Simulation summary

B at a (10-11)[1-210] STGB in hcp Ru (interstitial, 2.53 solute atoms per nm²) was studied in r²SCAN + Landauer transport (remark: this method missed its lab check on pure metals' clean boundaries; may not be converged), where its increase in resistance-area product over the clean boundary equals 0.171 fΩ m², its RA equals 0.455 fΩ m², its R̄ equals 42.5 % and its specific Landauer conductance (per unit area) equals 0.9337 ×10¹⁵ S/m².

Within r²SCAN + Landauer transport, S at the Σ9 (114)[1-10] symmetric tilt grain boundary in bcc Mo (interstitial, 2.37 solute atoms per nm²) (remark: this method missed its lab check on pure metals' clean boundaries; may not be converged) is found to have an increase in resistance-area product over the clean boundary of 0.136 fΩ m², a RA of 1.03 fΩ m², a R̄ of 55.8 % and a specific Landauer conductance (per unit area) of 0.5433 ×10¹⁵ S/m².

Within LAK + Landauer transport, the O-doped Σ9 (221)[1-10] symmetric tilt grain boundary in fcc Cu (interstitial, 5.21 solute atoms per nm²) (remark: the same calculation in r2SCAN missed its lab check on pure metals' clean boundaries) is found to have an increase in resistance-area product over the clean boundary of 0.569 fΩ m², a RA of 0.822 fΩ m², a R̄ of 48.3 % and a specific Landauer conductance (per unit area) of 0.5878 ×10¹⁵ S/m².

Within PBEsol + Landauer transport, Cl in the Σ = 5 (210) symmetric tilt boundary of fcc Rh, tilt axis [001] (substituting for Rh, 6.19 solute atoms per nm²) (remark: the same calculation in r2SCAN missed its lab check on pure metals' clean boundaries; the solute changed the boundary's structure; the solute may have parted the grains) is found to have an increase in resistance-area product over the clean boundary of 1.31 fΩ m², a RA of 1.63 fΩ m², a R̄ of 79.3 % and a specific Landauer conductance (per unit area) of 0.4858 ×10¹⁵ S/m².

Within LAK + Landauer transport, a symmetric Σ5 [001] tilt grain boundary on the (310) plane of CsCl-type RuAl containing Ru in place of Al (3.55 solute atoms per nm²) (remark: the same calculation in r2SCAN missed its lab check on pure metals' clean boundaries; may not be converged) is found to have an increase in resistance-area product over the clean boundary of 0.15 fΩ m², a RA of 2.72 fΩ m², a R̄ of 78.0 % and a specific Landauer conductance (per unit area) of 0.2864 ×10¹⁵ S/m².

Within r²SCAN + Landauer transport, Cl substituting for Al at the Σ3 (112)[1-10] symmetric tilt grain boundary in CsCl-type NiAl (1.24 solute atoms per nm²) (remark: this method missed its lab check on pure metals' clean boundaries; may not be converged) is found to have an increase in resistance-area product over the clean boundary of 0.151 fΩ m², a RA of 0.442 fΩ m², a R̄ of 31.6 % and a specific Landauer conductance (per unit area) of 0.7158 ×10¹⁵ S/m².

Within LAK + Landauer transport, S at the Σ3(112)[1-10] symmetric tilt GB in fcc Ir (substituting for Ir, 1.38 solute atoms per nm²) (remark: the same calculation in r2SCAN missed its lab check on pure metals' clean boundaries; may not be converged) is found to have an increase in resistance-area product over the clean boundary of 0.044 fΩ m², a RA of 0.647 fΩ m², a R̄ of 55.9 % and a specific Landauer conductance (per unit area) of 0.8646 ×10¹⁵ S/m².

Within r²SCAN + Landauer transport, Mn on the Al site at the (112)[1-10] symmetric tilt grain boundary of θ-CuAl2 (1.21 solute atoms per nm²) (remark: this method missed its lab check on pure metals' clean boundaries; may include another fault beside the boundary; a lower structure may exist; what a magnetic solute adds depends strongly on the functional; may not be converged) is found to have an increase in resistance-area product over the clean boundary of 0.081 fΩ m², a RA of 0.669 fΩ m², a R̄ of 40.0 % and a specific Landauer conductance (per unit area) of 0.5973 ×10¹⁵ S/m².

Si on the Ti sublattice at the (101) twin in C54 TiSi2 (1.24 solute atoms per nm², with a the shortest axis and c the longest) was studied in r²SCAN + Landauer transport (remark: this method missed its lab check on pure metals' clean boundaries; may not be converged), where its increase in resistance-area product over the clean boundary equals 0.306 fΩ m², its RA equals 1.29 fΩ m², its R̄ equals 45.3 % and its specific Landauer conductance (per unit area) equals 0.3517 ×10¹⁵ S/m².

Within PBEsol + Landauer transport, the interstitially O-doped (2 -3 5)/(-1 0 -1) asymmetric GB (104°) in the MnP-type phase of NiSi (site ranked 19 of 156 from the most stable by a learned potential, 0.79 solute atoms per nm²) (remark: the same calculation in r2SCAN missed its lab check on pure metals' clean boundaries; may depend on the cell's size; may not be converged) is found to have an increase in resistance-area product over the clean boundary of 0.11 fΩ m², a RA of 1.96 fΩ m², a mean reflection coefficient for electrons arriving from the (2 -3 5) grain of 52.5 %, a mean reflection coefficient for electrons arriving from the (-1 0 -1) grain of 56.1 % and a specific Landauer conductance (per unit area) of 0.2773 ×10¹⁵ S/m².